ωB97M-V/C-PCM//B3LYP-D4 predicts that the splitting of SiF3-OSiH3 (model cluster for SiO2) at its Si–O bond by the OH⁻ anion together with the N(CH3)4⁺ cation in aqueous medium (associative reaction path, 1 M etchant as a preformed complex, 3 added explicit waters) (remark: this method missed its lab check) has a relative Gibbs energy of the pre-reactive complex (25 °C, separated reactants as zero) of 37.4 kJ/mol, a relative free energy ΔG of the adduct IM1 at 25 °C (separated reactants taken as zero) of -91.3 kJ/mol, a Gibbs free energy change ΔG on going from the separated reactants to the second TS (Si–O bond formation) at 25 °C of -58.3 kJ/mol, a Gibbs energy ΔG of the 2nd intermediate (addition complex) relative to the infinitely separated reactants at 25 °C of -66.8 kJ/mol, a free energy at 25 °C of the third activated complex (2 hydrogen transfers) with the separated reactants taken as zero of -20.0 kJ/mol and a ΔG(separated reactants → adduct IM3) at 25 °C of -43.5 kJ/mol.
ωB97M-V/C-PCM//B3LYP-D4 gives the aqueous oxidation of the Si-Si bond of Si(BH3⁻)(SiH3)(OH)-SiH3 (a cluster model of silicon with boron) by HO2⁻ (explicit solvation by 3 extra waters, 1 molar etchant, oxidation in more than one elementary step) (remark: this method missed its lab check; continuum solvation is poor at so high a charge) a relative Gibbs energy of the pre-reactive complex (25 °C, separated reactants as zero) of 14.4 kJ/mol, a G(TS1) − G(separated reactants) for Si–O formation at 25 °C of 31.9 kJ/mol, an intermediate Gibbs free energy w.r.t. reactants at infinite separation (unbroken bond, 25 °C) of 26.5 kJ/mol, a Gibbs free energy of TS2 (Si–O bond formation, Si–Si and O–O bond cleavage) relative to the separated reactants at 25 °C of 55.6 kJ/mol and a product-complex free energy at 25 °C, referenced to the free reactants of -509.7 kJ/mol.
PBE0-D3(BJ)/SMD//B3LYP-D4 gives Si cluster model Si(SiH3)(OH)2-H undergoing Si-H oxidation by aqueous HO2⁻ (explicit solvation by 3 extra waters, 1 molar etchant, oxidation in more than one elementary step) (remark: this method missed its lab check) a relative Gibbs energy of the pre-reactive complex (25 °C, separated reactants as zero) of -21.4 kJ/mol, a G(TS1) − G(separated reactants) for Si–O formation at 25 °C of 18.0 kJ/mol, a ΔG of the adduct intermediate with respect to the separate reactants at 25 °C of -3.5 kJ/mol, a ΔG(25 °C) for separated reactants → TS2 (Si–H and O–O cleavage with H–O formation and H transfer) of 32.3 kJ/mol and a product-complex free energy at 25 °C, referenced to the free reactants of -459.9 kJ/mol.
PBE0-D3(BJ)/SMD//B3LYP-D4 gives hydrolytic Ge–Cl scission in Ge(OH)3-Cl by H3O⁺ under acidic aqueous conditions (3 additional explicit water molecules, 1 M etchant, associative mechanism) (remark: this method missed its lab check; probably too high, as the hydronium must stay beside the bond) a relative Gibbs energy of the pre-reactive complex (25 °C, separated reactants as zero) of 25.0 kJ/mol, a G(TS1) − G(separated reactants) for Ge–O formation at 25 °C of 47.1 kJ/mol, a relative free energy ΔG of the adduct IM1 at 25 °C (separated reactants taken as zero) of 43.0 kJ/mol, a Gibbs energy ΔG of the 2nd intermediate (addition complex) relative to the infinitely separated reactants at 25 °C of 65.8 kJ/mol, a ΔG(TS3, Ge–Cl cleavage) vs. separated reactants at 25 °C of 76.3 kJ/mol and a product-complex free energy at 25 °C, referenced to the free reactants of 47.3 kJ/mol.
PBE0-D3(BJ)/SMD//B3LYP-D4 gives the aqueous oxidation of the Si-Si bond of SiH2(OH)-SiH2CH3 (a cluster model of carbon-doped silicon) by H2O2 (explicit solvation by 3 extra waters, 1 molar etchant, oxidation in more than one elementary step) (remark: this method missed its lab check) a relative Gibbs energy of the pre-reactive complex (25 °C, separated reactants as zero) of 21.0 kJ/mol, a Gibbs activation energy ΔG‡ of TS1 measured from the separate reactants (2 H transfers with formation of the Si-O bond, 25 °C) of 79.1 kJ/mol, a ΔG of the adduct intermediate with respect to the separate reactants at 25 °C of 80.4 kJ/mol, a Gibbs free energy change from the separate reactants to transition state 2 (Si–O bond formation, Si–Si and O–O bond rupture, H transfer) at 25 °C of 97.8 kJ/mol and a product-complex free energy at 25 °C, referenced to the free reactants of -507.3 kJ/mol.
ωB97M-V/C-PCM//B3LYP-D4 gives the aqueous oxidation of the Si-Sb bond of SiH2(OH)-SbH2 (a cluster model of antimony-doped silicon) by peracetic acid (explicit solvation by 3 extra waters, 1 molar etchant, oxidation in more than one elementary step) (remark: this method missed its lab check) a relative Gibbs energy of the pre-reactive complex (25 °C, separated reactants as zero) of 27.1 kJ/mol, a Gibbs energy of the first transition state relative to the separated reactants (Sb-O forms and O-O breaks, 25 °C) of 91.3 kJ/mol, a Gibbs energy of the first intermediate relative to the separated reactants (with the bond whole after the oxidant has split, 25 °C) of -201.7 kJ/mol, a Gibbs energy of the second intermediate relative to the separated reactants (with the bond whole after the oxidant has split, 25 °C) of -196.3 kJ/mol, a Gibbs energy of the third transition state relative to the separated reactants (Si-O forms and Si-Sb breaks, 25 °C) of -134.4 kJ/mol and a product-complex free energy at 25 °C, referenced to the free reactants of -398.0 kJ/mol.
ωB97M-V/C-PCM//B3LYP-D4 gives the aqueous reaction Si(NHSiH3)2(NH2)-NHSiH3 + OH⁻ (Si–N scission, SiN_x cluster model) (3 additional explicit water molecules, 1 M etchant, associative mechanism) (remark: this method missed its lab check) a relative Gibbs energy of the pre-reactive complex (25 °C, separated reactants as zero) of 30.8 kJ/mol, a G(TS1) − G(separated reactants) for Si–O formation at 25 °C of 59.0 kJ/mol, a relative free energy ΔG of the adduct IM1 at 25 °C (separated reactants taken as zero) of 30.2 kJ/mol, a Gibbs free energy of the second transition state (H transfer) relative to the separated reactants at 25 °C of 57.4 kJ/mol, a Gibbs energy ΔG of the 2nd intermediate (addition complex) relative to the infinitely separated reactants at 25 °C of 53.0 kJ/mol and a product-complex free energy at 25 °C, referenced to the free reactants of -23.1 kJ/mol.
PBE0-D3(BJ)/SMD//B3LYP-D4 predicts that Si–C bond cleavage in Si(OH)3-CH2SiH3 (SiC or SiCO cluster model) via acid hydrolysis with H3O⁺ in water (1 further explicit water, etchant at 1 mol/L, dissociative path) (remark: this method missed its lab check; with so few waters the separated reactants lie too high, so the etchant seems too reactive) has a relative Gibbs energy of the pre-reactive complex (25 °C, separated reactants as zero) of 17.0 kJ/mol, a free energy of activation for step 1 (hydrogen transfer) relative to the separate reactants at 25 °C of 143.2 kJ/mol, a G(INT1) − G(separated reactants) at 25 °C with the bond intact of 118.8 kJ/mol, a relative Gibbs free energy of intermediate 2 at 25 °C (bond broken and not replaced, separated reactants = 0) of 95.5 kJ/mol and a product-complex free energy at 25 °C, referenced to the free reactants of -28.2 kJ/mol.
ωB97M-V/SMD//B3LYP-D4 predicts that the aqueous cleavage of the Si-O bond of Si(OH)3-OSO2OH (a cluster model of SiO2 in sulfuric acid) by OH⁻ (3 additional explicit water molecules, 1 M etchant, associative mechanism) (remark: this method missed its lab check) has a relative Gibbs energy of the pre-reactive complex (25 °C, separated reactants as zero) of -138.0 kJ/mol, a G(TS1) − G(separated reactants) for Si–O formation at 25 °C of -101.7 kJ/mol, a ΔG of the adduct intermediate with respect to the separate reactants at 25 °C of -111.0 kJ/mol, a ΔG‡ of TS2 (Si–O scission with 2 H transfers, 25 °C) measured from the separated reactants of -98.2 kJ/mol and a product-complex free energy at 25 °C, referenced to the free reactants of -145.2 kJ/mol.
LC-ωPBE-D3(BJ)/SMD//B3LYP-D4 gives aqueous-phase Ge–Si bond scission in the SiGe model cluster Ge(SiH3)(OH)2-SiH3 by H2O with the assistance of ethylenediamine (EDA) (3 additional explicit water molecules, 1 M etchant, associative mechanism) (remark: this method missed its lab check) a relative Gibbs energy of the pre-reactive complex (25 °C, separated reactants as zero) of 11.5 kJ/mol, a relative free energy ΔG of the adduct IM1 at 25 °C (separated reactants taken as zero) of 44.1 kJ/mol, a ΔG of TS2 vs. separated reactants (Ge–Si cleavage, 25 °C) of 103.2 kJ/mol, a ΔG(IM2) relative to isolated reactants (bond cleaved, new group on central atom, T = 25 °C) of 96.6 kJ/mol, a ΔG‡ for H transfer via TS3 measured from the separated reactants at 25 °C of 97.5 kJ/mol and a product-complex free energy at 25 °C, referenced to the free reactants of -6.7 kJ/mol.
PBE0-D3(BJ)/SMD//B3LYP-D4 gives Si-Si bond oxidation by Br2 in water (silicon cluster model SiH2(SiH3)-SiH3) (3 extra explicit waters, c(etchant) = 1 mol/L, oxidation in one step) (remark: this method missed its lab check) a relative Gibbs energy of the pre-reactive complex (25 °C, separated reactants as zero) of 29.0 kJ/mol, a Gibbs energy of the transition state relative to the separated reactants (Si-Br forms, Si-O forms, Si-Si breaks and Br-Br breaks, 25 °C) of 61.6 kJ/mol and a product-complex free energy at 25 °C, referenced to the free reactants of -266.9 kJ/mol.
PBE0-D3(BJ)/SMD//B3LYP-D4 gives the oxidation of the Si–Ge bond in the SiGe cluster model SiH(OH)2-GeH3 by HO2⁻ in water (explicit solvation by 3 extra waters, 1 molar etchant, oxidation in more than one elementary step) (remark: this method missed its lab check) a relative Gibbs energy of the pre-reactive complex (25 °C, separated reactants as zero) of -17.8 kJ/mol, a G(TS1) − G(separated reactants) for Si–O formation at 25 °C of 20.7 kJ/mol, a ΔG of the adduct intermediate with respect to the separate reactants at 25 °C of -1.0 kJ/mol, a G(TS2) − G(separated reactants) at 25 °C (TS2: Ge–O formation, Si–Ge and O–O cleavage, H transfer) of 8.0 kJ/mol and a product-complex free energy at 25 °C, referenced to the free reactants of -467.8 kJ/mol.
ωB97M-V/SMD//B3LYP-D4 predicts that OH⁻ attack on a Sn(OH)3-OSn(OH)3 cluster representing SnO2 with Sn–O bond rupture in aqueous medium (no further explicit waters, etchant at 1 mol/L, hydrolysis) (remark: this method missed its lab check; includes the metal's uptake of water; the metal may hold too few waters; with so few waters the separated reactants lie too high, so the etchant seems too reactive; forms with a further bridge, which can be much lower, were left out) has a relative Gibbs energy of the pre-reactive complex (25 °C, separated reactants as zero) of -122.7 kJ/mol, a Gibbs free energy of activation for Sn–O bond cleavage at 25 °C relative to the separated reactants of -23.8 kJ/mol and a product-complex free energy at 25 °C, referenced to the free reactants of -36.5 kJ/mol.
ωB97M-V/SMD//B3LYP-D4 predicts that the aqueous cleavage of the Si-H bond of Si(NH2)3-H (a cluster model of hydrogen-rich nitride or polysilazane) by water (extra explicit H2O: 3, medium: pure water, mechanism: associative) (remark: this method missed its lab check) has a relative Gibbs energy of the pre-reactive complex (25 °C, separated reactants as zero) of 14.7 kJ/mol, a Gibbs free energy of the first transition state (Si-O bond formation and H transfer) relative to the separated reactants at 25 °C of 71.5 kJ/mol, a relative free energy ΔG of the adduct IM1 at 25 °C (separated reactants taken as zero) of -11.2 kJ/mol, a G(TS2) − G(separated reactants) at 25 °C (TS2: Si–O formation + 2 H transfers) of 59.4 kJ/mol, a Gibbs energy ΔG of the 2nd intermediate (addition complex) relative to the infinitely separated reactants at 25 °C of -18.9 kJ/mol and a ΔG(TS3, Si–H cleavage) vs. separated reactants at 25 °C of 50.7 kJ/mol.
ωB97M-V/SMD//B3LYP-D4 predicts that the aqueous cleavage of the Si-N bond of SiF3-NHSiH3 (a cluster model of silicon nitride) by HCl (3 further explicit waters, etchant at 1 mol/L, its parts already together, associative path) (remark: this method missed its lab check) has a relative Gibbs energy of the pre-reactive complex (25 °C, separated reactants as zero) of 24.4 kJ/mol, a G(TS1) − G(separated reactants) for Si–O formation at 25 °C of 36.3 kJ/mol, a relative free energy ΔG of the adduct IM1 at 25 °C (separated reactants taken as zero) of 31.4 kJ/mol, a TS2 free energy vs. free reactants (2 H transfers, 25 °C) of 39.8 kJ/mol, a Gibbs energy ΔG of the 2nd intermediate (addition complex) relative to the infinitely separated reactants at 25 °C of -11.8 kJ/mol and a Gibbs energy of the third transition state relative to the separated reactants (Si-Cl forms and Si-N breaks, 25 °C) of 39.7 kJ/mol.
ωB97M-V/SMD//B3LYP-D4 gives H2F3⁻ attack on a Si(OSiH3)3-OH cluster representing SiO2 with Si–O bond rupture in aqueous medium (3 additional explicit water molecules, 1 M etchant, associative mechanism) (remark: this method missed its lab check) a relative Gibbs energy of the pre-reactive complex (25 °C, separated reactants as zero) of 28.7 kJ/mol, a Gibbs free energy of the first transition state (Si-F bond formation and H transfer) relative to the separated reactants at 25 °C of 48.4 kJ/mol, a ΔG of the adduct intermediate with respect to the separate reactants at 25 °C of 24.5 kJ/mol, a ΔG of TS2 vs. separated reactants (Si–O cleavage, 25 °C) of 34.2 kJ/mol and a product-complex free energy at 25 °C, referenced to the free reactants of -2.2 kJ/mol.
r²SCAN-D4/SMD//B3LYP-D4 gives the aqueous cleavage of the Si-O bond of Si(OPO(OH)2)(OSiH3)2-OSiH3 (a cluster model of SiO2) by acid hydrolysis with H3O⁺ (3 additional explicit water molecules, 1 M etchant, associative mechanism) (remark: this method missed its lab check; probably too high, as the hydronium must stay beside the bond) a relative Gibbs energy of the pre-reactive complex (25 °C, separated reactants as zero) of -1.2 kJ/mol, a G(TS1) − G(separated reactants) for Si–O formation at 25 °C of 55.7 kJ/mol, a relative free energy ΔG of the adduct IM1 at 25 °C (separated reactants taken as zero) of 49.3 kJ/mol, a Gibbs free energy of the second transition state (H transfer) relative to the separated reactants at 25 °C of 59.8 kJ/mol, a Gibbs energy ΔG of the 2nd intermediate (addition complex) relative to the infinitely separated reactants at 25 °C of 61.2 kJ/mol and a Gibbs free energy of TS3 (Si-O bond cleavage and H transfer) relative to the separated reactants at 25 °C of 60.1 kJ/mol.
ωB97M-V/SMD//B3LYP-D4 predicts that OH⁻ attack on a Zr(OH)3-OZr(OH)3 cluster representing ZrO2 with Zr–O bond rupture in aqueous medium (hydrolytic pathway, 1 M etchant, 3 added explicit waters) (remark: this method missed its lab check; includes the metal's uptake of water; the metal may hold too few waters; forms with a further bridge, which can be much lower, were left out) has a relative Gibbs energy of the pre-reactive complex (25 °C, separated reactants as zero) of -96.0 kJ/mol, a Gibbs free energy of activation for Zr–O bond cleavage at 25 °C relative to the separated reactants of -46.8 kJ/mol and a product-complex free energy at 25 °C, referenced to the free reactants of -76.5 kJ/mol.
ωB97M-V/C-PCM//B3LYP-D4 gives aqueous-phase Mo–O bond scission in the MoO3 cluster model MoO2(OH)-OMoO2OH by HO2⁻ without O–O cleavage in the anion (3 additional explicit H₂O, etchant at 1 mol L⁻¹, path starting with binding of the new group at the metal center) (remark: this method missed its lab check; includes the metal's uptake of water; the metal may hold too few waters; forms with a further bridge, which can be much lower, were left out) a relative Gibbs energy of the pre-reactive complex (25 °C, separated reactants as zero) of -96.6 kJ/mol, a Gibbs free energy of the first intermediate (bond intact, new non-water ligand on the metal) relative to the separated reactants at 25 °C of -96.4 kJ/mol, a Gibbs free energy of the second transition state (H transfer) relative to the separated reactants at 25 °C of -74.1 kJ/mol, a second-intermediate free energy referenced to the free reactants (bond not yet broken, entering group other than water bonded to the metal, 25 °C) of -124.1 kJ/mol and a product-complex free energy at 25 °C, referenced to the free reactants of -92.5 kJ/mol.
ωB97M-V/SMD//B3LYP-D4 predicts that the aqueous reaction Si(NH2)3-NHSi(OH)3 + HF2⁻ (Si–N scission, SiN_x cluster model) (3 additional explicit water molecules, 1 M etchant, associative mechanism) (remark: this method missed its lab check) has a relative Gibbs energy of the pre-reactive complex (25 °C, separated reactants as zero) of -2.6 kJ/mol, a G(TS1) − G(separated reactants) for Si–F formation at 25 °C of 19.9 kJ/mol, a relative free energy ΔG of the adduct IM1 at 25 °C (separated reactants taken as zero) of -26.2 kJ/mol, a TS2 free energy vs. free reactants (2 H transfers, 25 °C) of 21.8 kJ/mol, a Gibbs energy ΔG of the 2nd intermediate (addition complex) relative to the infinitely separated reactants at 25 °C of -17.4 kJ/mol and a ΔG‡ for H transfer via TS3 measured from the separated reactants at 25 °C of -1.7 kJ/mol.
LC-ωPBE-D3(BJ)/SMD//B3LYP-D4 predicts that HCl-mediated Y–O bond scission in the Y2O3 model cluster YCl2(H2O)-OY(OH)2(H2O) in water (3 more waters included explicitly, 1 mol dm⁻³ etchant with its components already associated, metal first takes up the new ligand) (remark: this method missed its lab check; includes the metal's uptake of water; the metal may hold too few waters; forms with a further bridge, which can be much lower, were left out) has a relative Gibbs energy of the pre-reactive complex (25 °C, separated reactants as zero) of -140.1 kJ/mol, a G(TS1) − G(separated reactants) for Y–Cl formation at 25 °C of -121.7 kJ/mol, a Gibbs free energy of the first intermediate (bond intact, new non-water ligand on the metal) relative to the separated reactants at 25 °C of -148.7 kJ/mol, a TS2 free energy vs. free reactants (2 H transfers, 25 °C) of -94.7 kJ/mol, a second-intermediate free energy referenced to the free reactants (bond not yet broken, entering group other than water bonded to the metal, 25 °C) of -92.7 kJ/mol and a ΔG(TS3, Y–O cleavage) vs. separated reactants at 25 °C of -83.2 kJ/mol.
ωB97M-V/C-PCM//B3LYP-D4 gives the Hf–N bond-breaking step in wet etching of surface-oxidized hafnium nitride by aqueous HF with H3O⁺ (Hf(OH)3-NH2 cluster) (3 more waters included explicitly, 1 mol dm⁻³ etchant with its components already associated, metal first takes up the new ligand) (remark: this method missed its lab check; includes the metal's uptake of water; the metal may hold too few waters) a relative Gibbs energy of the pre-reactive complex (25 °C, separated reactants as zero) of -220.6 kJ/mol, a G(TS1) − G(separated reactants) for Hf–F formation at 25 °C of -178.7 kJ/mol, a relative free energy of the pre-cleavage intermediate carrying a new non-aqua ligand on the metal (25 °C, sum of isolated reactants set to zero) of -257.7 kJ/mol, a ΔG of TS2 vs. separated reactants (Hf–N cleavage, 25 °C) of -180.4 kJ/mol and a product-complex free energy at 25 °C, referenced to the free reactants of -269.7 kJ/mol.
DLPNO-CCSD(T)/CBS//B3LYP-D4 plus ωB97M-V/SMD solvation gives Si–Si bond rupture in aqueous medium with HF as the etching species (silicon represented by the cluster Si(SiH3)F2–SiH3) (1 further explicit water, etchant at 1 mol/L, direct path with no adduct) (remark: this method missed its lab check) a relative Gibbs energy of the pre-reactive complex (25 °C, separated reactants as zero) of 26.4 kJ/mol, a ΔG_TS vs. isolated reactants (Si–F formation + Si–Si scission + 2 H transfers, T = 25 °C) of 129.5 kJ/mol and a product-complex free energy at 25 °C, referenced to the free reactants of -101.4 kJ/mol.
PBE0-D3(BJ)/SMD//B3LYP-D4 gives the aqueous cleavage of the Ge-S bond of Ge(OH)3-SGeH3 (a cluster model of sulfur-passivated germanium) by water (extra explicit H2O: 3, medium: pure water, mechanism: associative) (remark: this method missed its lab check) a relative Gibbs energy of the pre-reactive complex (25 °C, separated reactants as zero) of 8.4 kJ/mol, a Gibbs activation energy ΔG‡ of TS1 measured from the separate reactants (2 H transfers with formation of the Ge-O bond, 25 °C) of 63.0 kJ/mol, a ΔG of the adduct intermediate with respect to the separate reactants at 25 °C of 66.6 kJ/mol, a ΔG of TS2 vs. separated reactants (Ge–S cleavage, 25 °C) of 82.2 kJ/mol and a product-complex free energy at 25 °C, referenced to the free reactants of 32.6 kJ/mol.